Within PBE, trigonal Ca3Zn6As3BiP2 (P31m, no. 157) (under uniaxial strain of -1.6% in the [11-20] direction) is found to have a unit-cell edge length a of 7.290 Å, a lattice constant c of 7.111 Å, a mass density of 5.169 g/cm³, an avg. NN distance r_NN of 2.585 Å, a minimum first-shell distance around Zn of 2.422 Å and a longest center-to-vertex distance in the Zn coordination polyhedron of 2.936 Å.
orthorhombic titanium vanadium niobium oxide (TiV2NbO8) (Cmm2, no. 35) (under uniaxial strain of -2% in the [001] direction) was studied in PBE, where its net magnetic moment μ equals 0.2 μ_B/atom.